First-principles data

Sn4S5Te3, sheet; GGA-PBE (remark: doubtful: the k-mesh, or the interpolation on it, may be too coarse); WF 5.09 eV